Simulation summary

transition structure of the gas-phase WF6 + SiH3NHSiH3 → W(N(SiH3)2)F5 + HF reaction, singlet path; second reactant: a molecular model of an imide bridge; surface modeled: silicon nitride / ωB97X-D3(BJ) / length of the breaking W–F bond: 2.32 angstrom / MBO(W–F) for the breaking bond: 0.35 / length of the breaking H–N bond: 1.46 angstrom / MBO(H–N) for the breaking bond: 0.24 / W···N separation in the nascent bond: 2.06 angstrom / MBO(W···N) for the bond being formed: 0.88